Computed values

With SevenNet-l3i5 (machine-learned potential), we obtain for GaInSb2Se2Te4 (Pm) (remark: doubtful: it includes the strain energy of another functional's geometry) an energy of mixing from InSbSeTe2 and GaSbSeTe2 in the R3m structure of 14.41 meV/atom.